Simulation summary

Crystal	System	Functional	Remark	Result
Al0.83Sc0.17N (wurtzite), La content 4.17% of cation sites	relaxed lattice parameters and positions (zero stress), one Al38Sc8La2N48 SQS, no configurational averaging	DFT (PBEsol)	the same calculation in r2SCAN+rVV10 missed its lab check	kt² 11.4 %
monoclinic HfO2	complex of a Zr substitutional on Hf and the N interstitial, q = +2, point group C1	PBEsol at r2SCAN's lattice	-	average N–O bond length over 2 bonds to the defect N 1.368 angstrom